Q: What does r2SCAN give for interstitial S in NiAl (space group Pm-3m) (another low site, S next to 4 Ni and 2 Al, 1.51 Å from the nearest ideal Al site)?
A: The nearest S–Ni separation is 2.08 Å and the nearest S–Al separation is 2.11 Å.